{"formula": "Mg3Cd4Zn8SnSe16", "sg": "P-4m2", "xc": "HSEsol", "volume per atom [Å^3/atom]": 25}